When CuHgO₂ (space group I4₁/a, no. 88) (element: Cu) is calculated with PBEsol+U+V, the average linear-response Hubbard U is 9.65 eV, the mean extended Hubbard parameter V for metal–ligand pairs (linear response) is 1.17 eV and the d character of the VBM (PBEsol+U+V) is 9 %.

When Pt2CrO7 (space group P21/c) is calculated with r2SCAN+rVV10, the average volume per atom is 10.6 Å^3/atom.

When CaNF (space group C2/m) is calculated with r2SCAN, the energy by which FM order is favored over the best competing order is -94 meV per magnetic atom.

When ordered W₀.₅Mo₀.₅CrC₂ (space group R3̄m, no. 166) is calculated with r2SCAN, the bulk modulus is 298 GPa.

When dinickel boride (space group Fm3̄m, no. 225) is calculated with r2SCAN, the formation enthalpy is -0.25 eV atom⁻¹. As measured, Ni2B (tetragonal, I4/mcm) has a formation enthalpy of -63.8 kJ/mol (298 K).

When Zn₃Ti₂N₄ (space group R3m, no. 160) is calculated with r2SCAN, the mass density is 5.32 g/cm3, the energy relative to competing phases is 196 meV per atom, the cohesion energy is 4.41 eV atom⁻¹ and the Fermi-level density of states is 0.09 per eV per atom.

We ran r2SCAN on Fe₂Ni₃Si₃ (space group Cmcm, no. 63) and found that its energy relative to competing phases is 27 meV per atom and its Fermi-level density of states is 0.33 per eV per atom.

When ScMgCCl (space group P6₃mc, no. 186) is calculated with r2SCAN, the mass density is 2.89 g/cm3, the energy relative to competing phases is 20 meV per atom and the cohesion energy is 4.79 eV atom⁻¹.

When Ba₆In₄NOClF₂₄ (space group Pm, no. 6) is calculated with r2SCAN, the average volume per atom is 15.1 Å^3/atom.

When the (110) facet of ScAgSn (space group F4̄3m, no. 216) is calculated with r2SCAN, the E_surf is 1.35 J/m^2.

When Mg₃VO₄ (space group P2/c, no. 13) is calculated with r2SCAN, the average volume per atom is 9.4 Å^3/atom.

When CrRu₃Al₂ (space group P3̄m1, no. 164) is calculated with r2SCAN, the average volume per atom is 13.2 Å^3/atom.

When V₅Mn₄Al₂Si (space group P3̄m1, no. 164) is calculated with r2SCAN, the bulk modulus is 112 GPa.

We ran r2SCAN on ReFeNi2 (space group P4/mmm) and found that its average volume per atom is 11.8 Å^3/atom.

We ran r2SCAN+rVV10 on InNbTe₃ (space group P1̄, no. 2) and found that its mass density is 6.11 g/cm3, its energy relative to competing phases is 129 meV per atom, its cohesion energy is 3.76 eV atom⁻¹ and its Fermi-level density of states is 0.37 per eV per atom.

When NaMg₆NiO₈ (space group I4/mmm, no. 139) is calculated with r2SCAN+U, the average volume per atom is 9.4 Å^3/atom.